Simulation summary

When the recoil ejection of N from the surface of N/Cu(110) at a coverage of 2.8 atoms/nm² (single recoil event of 5.247 eV, N knocked outward at 0° to the surface normal, starting 0.02 Å below the highest atom, 4 N-Cu bonds to the substrate, 0.72 nm² supercell at 0 K) is calculated with r2SCAN molecular dynamics, the height gained by the nitrogen atom after 6.47 fs is 0.54 angstrom, the height gained by the nitrogen atom after 13.75 fs is 1.07 angstrom, the height gained by the nitrogen atom after 21.32 fs is 1.51 angstrom, the height gained by the nitrogen atom after 34.54 fs is 2.03 angstrom, the height gained by the nitrogen atom after 51.32 fs is 2.50 angstrom and the height gained by the nitrogen atom after 76.58 fs is 3.02 angstrom.

We ran r2SCAN molecular dynamics on the recoil ejection of N from the surface of N/Mo(100) at a coverage of 10.1 atoms/nm² (individual trajectory of nitrogen recoiling perpendicularly outward from the very top of the slab, initial kinetic energy 7.976 eV, 5 N–Mo bonds to the surface, 0 K, 0.79 nm² cell) and found that its height gained by the nitrogen atom after 5.26 fs is 0.54 angstrom, its height gained by the nitrogen atom after 11.23 fs is 1.07 angstrom, its height gained by the nitrogen atom after 17.38 fs is 1.50 angstrom, its height gained by the nitrogen atom after 27.39 fs is 2.01 angstrom, its height gained by the nitrogen atom after 43.31 fs is 2.56 angstrom and its height gained by the nitrogen atom after 62.54 fs is 3.01 angstrom.